Task: estimate the r2SCAN meta-GGA result for Zn₃Y₂ [Cmcm, #63].
Answer: root-mean-square Fermi speed ⟨v_F²⟩^(1/2) 4.36 10⁵ m/s, ωp (E ∥ a) 4.91 eV, intraband plasma frequency for b-axis polarisation 2.66 eV and ωp,c 3.88 eV

Q: What does HSE06 hybrid DFT give for orthorhombic AlHoO₃ (remark: 4f levels left out)?
A: The calculated smallest direct band-gap energy Eg,dir is 7.69 eV.

Task: estimate the HSE06, with r2SCAN's spin-orbit correction result for CuBiTe₂ [Pnma, #62].
Answer: calculated band gap energy Eg of the photodiode material 0.49 eV

Q: What does r2SCAN+rVV10 give for BiRhNa(001) [Pnma, #62]?
A: The workfunction is 2.34 eV.

Task: estimate the r2SCAN meta-GGA result for ErNi5H6 [P3m1].
Answer: hyperbolic bandwidth 0.00 eV, metric chroma (C*) 13, color coordinate L* 69, a* (redness/greenness) 9, CIELAB yellow-blue coordinate b* 9 and minimum plasma energy over polarizations 2.68 eV

Task: estimate the r2SCAN+rVV10 result for Pb₂IClF₂(001) [P4mm, #99].
Answer: surface energy per unit area 0.22 J/m^2

Task: estimate the r2SCAN meta-GGA result for PuIn5 [Cmmm].
Answer: cell volume per atom 25.5 Å3/atom

Task: estimate the r2SCAN meta-GGA result for ScMg2Ni [I4/mmm].
Answer: r2SCAN plasma frequency 4.87 eV, r2SCAN square-wire resistivity ρ (w = 8 nm, T = 300 K) 27.9 μΩ-cm, phonon contribution to the electrical resistivity at 77 K (Ziman formula) 3.23 μΩ-cm, Drude relaxation time at 300 K (r2SCAN) 11.4 fs, phonon-limited temperature coefficient of resistivity α (r2SCAN, 300 K) 0.356 % per K and maximum-to-minimum directional resistivity ratio from the r²SCAN functional 1.31

Task: estimate the Boltzmann equation in r2SCAN result for AlYTeO₆ [P-31c, #163].
Answer: proportion of κL due to wave-like phonon tunnelling at 300 K (Boltzmann equation, r2SCAN) 2.75 %, anisotropy factor κ_lat(max)/κ_lat(min) at T = 300 K from the BTE with the r2SCAN meta-GGA 1.27, minimum over directions of the lattice thermal conductivity κl at 300 K from r2SCAN Boltzmann transport 9.92 W/m-K, average relative linewidth ⟨Γ/ω⟩ at 300 K from the r2SCAN phonon Boltzmann equation 0.90 % and avg. lattice thermal conductivity (LTC) at 300 K with the r2SCAN meta-GGA 11.7 W/m-K

Task: estimate the r2SCANh result for Zr₂Sm₂O₇ [Fd-3m, #227].
Answer: static relative permittivity 33.4
When it is measured, the static permittivity is 20.5 (ceramic).

Q: What does r2SCAN meta-GGA give for MoYN₂(102) [Pnma, #62]?
A: The surface energy per unit area is 2.03 J/m^2.

Q: What does r2SCAN+rVV10 give for SnZnSb₂(114) [I-42d, #122] (remark: may be polar)?
A: The surface energy per unit area is 0.72 J/m^2.

Q: What does r2SCAN meta-GGA give for Heusler MnRh₂Ge [Fm-3m, #225]?
A: The incompressibility is 208 GPa.

Q: What does r2SCAN+rVV10 give for 3R-In₂ZnS₄?
A: The elastic shear modulus is 21 GPa and the Young's modulus is 55 GPa.

Task: estimate the r2SCAN meta-GGA result for Nb₂Sr₃O₇ [I4/mmm, #139].
Answer: crystallographic density Dx 5.55 g cm⁻³, energy above the lowest-energy combination of other phases 12 meV atom⁻¹, cohesive energy per atom 6.25 eV/atom and total DOS at the Fermi energy 0.21 per eV per atom

Task: estimate the Boltzmann equation in r2SCAN+rVV10 result for LiCrBr4 [P2/m] (remark: without scattering by spins).
Answer: anisotropy factor κ_lat(max)/κ_lat(min) at T = 300 K from the BTE with the r2SCAN meta-GGA 7.93, minimum over directions of the lattice thermal conductivity κl at 300 K from r2SCAN Boltzmann transport 0.69 W/m-K and r²SCAN+rVV10 κl,avg at T = 300 K 2.75 W/m-K